Computed values

GaInO4Zn in P2/m, vacancy on the In sublattice complexed with a vacancy on the O sublattice, Ga and Zn ordered in rows, charge 0, spin 1/2, on the In site with 6 O at a mean 2.19 Å and the O site with 3 In and 1 Zn at a mean 2.12 Å, about Cs symmetry, nucleus: Ga with 5 O at 1.86 to 2.22 Å, 4.61 Å from the atom with the most spin, mean of 2 alike by DD-PBE0 on HSE06 geometries => quadrupole coupling eQVzz/h of ⁶⁹Ga -10.0 MHz, net spin on the atom (in its Voronoi cell) 0.000 electrons